Rh2LaBaN2 (P-4m2, tetragonal)
functional: r2SCAN meta-GGA
reflectivity for light of wavelength 450 nm: 45 %
reflectivity for light of wavelength 550 nm: 47 %
reflectivity for light of wavelength 633 nm: 41 %
reflectivity for light of wavelength 650 nm: 44 %

AuCaSrSi3 (Fmmm, orthorhombic)
functional: r2SCAN meta-GGA
reflectivity for light of wavelength 450 nm: 47 %
reflectivity for light of wavelength 550 nm: 42 %
reflectivity for light of wavelength 633 nm: 39 %
reflectivity for light of wavelength 650 nm: 39 %

Zn3Ni2 (R-3m, rhombohedral)
functional: r2SCAN meta-GGA
reflectivity for light of wavelength 450 nm: 40 %
reflectivity for light of wavelength 550 nm: 51 %
reflectivity for light of wavelength 633 nm: 57 %
reflectivity for light of wavelength 650 nm: 58 %

Mg3Al (P63/mmc)
functional: r2SCAN meta-GGA
reflectivity for light of wavelength 450 nm: 86 %
reflectivity for light of wavelength 550 nm: 85 %
reflectivity for light of wavelength 633 nm: 85 %
reflectivity for light of wavelength 650 nm: 85 %

Co2Se3 (R-3c, rhombohedral)
functional: r2SCAN meta-GGA
reflectivity for light of wavelength 450 nm: 50 %
reflectivity for light of wavelength 550 nm: 50 %
reflectivity for light of wavelength 633 nm: 52 %
reflectivity for light of wavelength 650 nm: 51 %

LaRh2Al2 (P4/nmm)
functional: r2SCAN meta-GGA
reflectivity for light of wavelength 450 nm: 57 %
reflectivity for light of wavelength 550 nm: 55 %
reflectivity for light of wavelength 633 nm: 52 %
reflectivity for light of wavelength 650 nm: 53 %

MnPdPt2 (P4/mmm)
functional: r2SCAN meta-GGA
reflectivity for light of wavelength 450 nm: 63 %
reflectivity for light of wavelength 550 nm: 59 %
reflectivity for light of wavelength 633 nm: 59 %
reflectivity for light of wavelength 650 nm: 60 %

GaMn2Ti3 (P4/mmm, tetragonal)
functional: r2SCAN meta-GGA
reflectivity for light of wavelength 450 nm: 60 %
reflectivity for light of wavelength 550 nm: 60 %
reflectivity for light of wavelength 633 nm: 57 %
reflectivity for light of wavelength 650 nm: 56 %

Al6CoLa (P4/mmm, tetragonal)
functional: r2SCAN meta-GGA
reflectivity for light of wavelength 450 nm: 58 %
reflectivity for light of wavelength 550 nm: 56 %
reflectivity for light of wavelength 633 nm: 55 %
reflectivity for light of wavelength 650 nm: 55 %

Zn2AgPd6 (Fmmm, orthorhombic)
functional: r2SCAN meta-GGA
reflectivity for light of wavelength 450 nm: 53 %
reflectivity for light of wavelength 550 nm: 59 %
reflectivity for light of wavelength 633 nm: 61 %
reflectivity for light of wavelength 650 nm: 62 %

tau-Ni20Hf3B6
functional: r2SCAN meta-GGA
reflectivity for light of wavelength 450 nm: 47 %
reflectivity for light of wavelength 550 nm: 56 %
reflectivity for light of wavelength 633 nm: 58 %
reflectivity for light of wavelength 650 nm: 59 %

AlCu2SrSi (Imm2, orthorhombic)
functional: r2SCAN meta-GGA
reflectivity for light of wavelength 450 nm: 53 %
reflectivity for light of wavelength 550 nm: 50 %
reflectivity for light of wavelength 633 nm: 46 %
reflectivity for light of wavelength 650 nm: 47 %

CaMg4Cu2 (Cmmm)
functional: r2SCAN meta-GGA
reflectivity for light of wavelength 450 nm: 68 %
reflectivity for light of wavelength 550 nm: 80 %
reflectivity for light of wavelength 633 nm: 82 %
reflectivity for light of wavelength 650 nm: 83 %

Mg3Ni4Ge4 (Immm)
functional: r2SCAN meta-GGA
reflectivity for light of wavelength 450 nm: 48 %
reflectivity for light of wavelength 550 nm: 55 %
reflectivity for light of wavelength 633 nm: 53 %
reflectivity for light of wavelength 650 nm: 53 %

SnGa2 (I4/mmm, tetragonal)
functional: r2SCAN meta-GGA
reflectivity for light of wavelength 450 nm: 91 %
reflectivity for light of wavelength 550 nm: 90 %
reflectivity for light of wavelength 633 nm: 91 %
reflectivity for light of wavelength 650 nm: 90 %

Ga6PtRu5 (Immm, orthorhombic)
functional: r2SCAN meta-GGA
reflectivity for light of wavelength 450 nm: 43 %
reflectivity for light of wavelength 550 nm: 41 %
reflectivity for light of wavelength 633 nm: 34 %
reflectivity for light of wavelength 650 nm: 33 %

Ga2ZnAgBa (I-4m2, tetragonal)
functional: r2SCAN meta-GGA
reflectivity for light of wavelength 450 nm: 58 %
reflectivity for light of wavelength 550 nm: 58 %
reflectivity for light of wavelength 633 nm: 57 %
reflectivity for light of wavelength 650 nm: 57 %

Ca2Ag (C2/m)
functional: r2SCAN meta-GGA
reflectivity for light of wavelength 450 nm: 66 %
reflectivity for light of wavelength 550 nm: 71 %
reflectivity for light of wavelength 633 nm: 77 %
reflectivity for light of wavelength 650 nm: 78 %

Sn3Ni2Sc (I4/mmm, tetragonal)
functional: r2SCAN meta-GGA
reflectivity for light of wavelength 450 nm: 52 %
reflectivity for light of wavelength 550 nm: 53 %
reflectivity for light of wavelength 633 nm: 56 %
reflectivity for light of wavelength 650 nm: 57 %

IrLaBa (R-3m, rhombohedral)
functional: r2SCAN+rVV10
reflectivity for light of wavelength 450 nm: 38 %
reflectivity for light of wavelength 550 nm: 35 %
reflectivity for light of wavelength 633 nm: 34 %
reflectivity for light of wavelength 650 nm: 35 %

Y3BBi (Pm-3m, cubic)
functional: r2SCAN+rVV10
reflectivity for light of wavelength 450 nm: 39 %
reflectivity for light of wavelength 550 nm: 41 %
reflectivity for light of wavelength 633 nm: 48 %
reflectivity for light of wavelength 650 nm: 49 %

YZr2Zn2 (Cmcm)
functional: r2SCAN meta-GGA
reflectivity for light of wavelength 450 nm: 54 %
reflectivity for light of wavelength 550 nm: 55 %
reflectivity for light of wavelength 633 nm: 54 %
reflectivity for light of wavelength 650 nm: 54 %

In3Fe2Zr3 (P-62m, hexagonal)
functional: r2SCAN meta-GGA
reflectivity for light of wavelength 450 nm: 50 %
reflectivity for light of wavelength 550 nm: 50 %
reflectivity for light of wavelength 633 nm: 53 %
reflectivity for light of wavelength 650 nm: 53 %

Sr2Ir3AuGe4 (P-4m2)
functional: r2SCAN meta-GGA
reflectivity for light of wavelength 450 nm: 45 %
reflectivity for light of wavelength 550 nm: 53 %
reflectivity for light of wavelength 633 nm: 60 %
reflectivity for light of wavelength 650 nm: 64 %